At the r2SCAN on r2SCAN+rVV10 geometries level, a vacuum-separated Hf0.5Zr0.5O2 (112) slab containing 8 cation planes and constructed from the tetragonal structure (space group P42/nmc) (indices for lattice parameters 3.6, 3.6 and 5.2 Å, cation planes alternately Hf and Zr, ε_biaxial = +3%, pristine surfaces) (remark: not checked against measurements; it may have no barrier to the lower form; only metastable) shows a surface energy per unit area (mean of both faces, relative to the equally strained crystal) of 1.65 J/m^2, an energy with respect to strain-free monoclinic bulk (P21/c) of 651.0 meV per cation and a vacuum-level difference ΔE_vac between the two sides (absolute value) of 0.00 eV.
At the PBEsol on r2SCAN+rVV10 geometries level, the 6-cation-layer rutile (P42/mnm) TiO2(101) slab in vacuum (cell: 2×1, cell area: 50 Å², HF uptake: 2 per face per cell) (remark: not checked against measurements) shows a surface energy per unit area (mean of both faces, relative to the crystal and free HF at 0 K) of -0.03 J/m^2 and a binding energy per adsorbed HF relative to the pristine film (negative for favorable binding) of -1.812 eV.
At the RPBE//rev-vdW-DF2 level, tetragonal CuAl2 (310) (I4/mcm) (outer planes as cut: Al/Al/Cu2/Al at depths of 0.0/0.1/0.4/0.6 Å, axes: 6.0 × 6.0 × 4.9 Å) (remark: not checked against measurements) shows a surface energy per unit area of 1.13 J/m^2.
According to HSE06 on r2SCAN+rVV10 geometries, a substrate-free HfO2 film with a thickness of 6 cation layers, cut parallel to the (100) plane of the polar Pca21 crystal (polar axis along c, 3 H2O adsorbed on each surface per 25 Å² cell) (remark: the same calculation in r2SCAN+rVV10 missed its lab check) has a surface energy per unit area (mean of both faces, relative to the crystal and free H2O at 0 K) of -0.34 J/m^2 and a binding energy per adsorbed H2O relative to the pristine film (negative for favorable binding) of -0.977 eV.
According to one-shot HSE06 on r2SCAN+rVV10 orbitals and geometries, a free-standing (0001)-cut membrane of corundum-structured Al2O3 (R-3c) comprising 8 cationic layers (indices for (a, b, c) = (4.8, 4.8, 13.0) Å, 1 HCl(ads) per 20 Å² on each side) (remark: not checked against measurements) has a surface energy per unit area (mean of both faces, relative to the crystal and free HCl at 0 K) of 0.27 J/m^2, a total energy minus the energies of α-phase bulk (corundum, R-3c) and isolated HCl at 0 K of 41.6 meV per cation and a binding energy per adsorbed HCl relative to the pristine film (negative for favorable binding) of -1.794 eV.
According to GGA-PBEsol, cubic NiAl (401) (Pm-3m) (unreconstructed vicinal with (100) terraces ending in Al, next-to-lowest-energy edge termination in PBEsol with chemical potentials halfway between their limits, least coordinated site 6-coordinate Al, 0.5 extra Al per repeat compared with bulk and terraces) (remark: not checked against measurements; may include a rearrangement that the flat terrace's cell can't make) has a surface energy per unit area (chemical potentials midway between the pure elements' limits) of 2.37 J/m^2.
According to r2SCAN on r2SCAN+rVV10 geometries, the 6-cation-layer rutile (P42/mnm) GeO2(101) slab in vacuum (no adsorbates) (remark: not checked against measurements) has a surface energy per unit area (mean of both faces) of 1.79 J/m^2, a relative energy with respect to the bulk rutile phase (P42/mnm) of 431.6 meV per cation and a vacuum-level difference ΔE_vac between the two sides (absolute value) of 0.01 eV.
At the optB88-vdW//rev-vdW-DF2 level, orthorhombic ZrSi2 (010) (Cmcm) (outer planes as cut: Si/Si/Zr/Si2 at depths of 0.0/1.6/2.3/4.5 Å, axes: 3.7 × 14.8 × 3.7 Å) (remark: not checked against measurements) shows a surface energy per unit area (at mid-range chemical potentials) of 1.92 J/m^2.